Calculated properties

Si: silicon with 3 Cu added and 1 Si removed, in charge state +1, structure 41f2bc by DFT-r2SCAN → E − E_start -0.37 eV